First-principles data

amorphous HfO2 with 6.7 OH per 100 Å² of surface, reaction C4H11O3Si* + H2O → Si(nBu)(OH)3 + OH* at a full inhibitor layer of butyltrihydroxysilane (bound by Si(nBu)(OH)3 + OH* → SiC4H11O3* + H2O; 4.2 per nm²), 1.19 nm² surface unit cell, gas-phase pressure of 10 Pa; transition-state theory on optB88-vdW//r2SCAN+rVV10 (remark: r2SCAN+rVV10 missed its lab check on layers' densities and losses; one patch of a glass that a learned potential made; the reference surface relaxed to a lower form); kB T² d ln k_des/dT for the gaseous product at 250 °C 1.44 eV; log10 of the first-order rate constant for desorption of the gaseous product in s⁻¹ at 250 °C 7.2